Computed values

Q: What does vdW-DF2 give for a (11-20)-oriented surface of HfNbWC3 (hafnium niobium tungsten carbide) (#156) (4.7 Å thick layer)?
A: The density of states within about 0.2 eV of the Fermi level is 0.655 states/eV per atom.

Q: What does PBEsol give for the (10-10) intermetallic Sc3Pt4In surface (#166) (5.3 Å thick layer)?
A: The density of states within about 0.2 eV of the Fermi level is 0.600 states/eV per atom.